Simulation summary

1. Al_Ga with an additional H near the a-SiO2/a-InGaZnO4 interface, model 2, 2.3 angstroms inside the InGaZnO4 (amorphous) from interface 1: r2SCAN (remark: one site in one model; shallow levels aren't counted) stable charge across the gap of amorphous InGaZnO4 1 e
2. oxygen vacancy with incorporated fluorine near the interface between amorphous HfO2 and the amorphous InGaZnO4 beneath it, 6.3 angstroms inside the InGaZnO4 (amorphous) from interface 1: r2SCAN (remark: one site in one model; shallow levels aren't counted) stable charge across the gap of amorphous InGaZnO4 1 e
3. C_O defect near the interface between amorphous Al2O3 and the amorphous InGaZnO4 beneath it, 2.8 angstroms inside the InGaZnO4 (amorphous) from interface 1: r2SCAN (remark: one site in one model; shallow levels aren't counted; includes a wider rearrangement of the stack) stable charge across the gap of amorphous InGaZnO4 4 e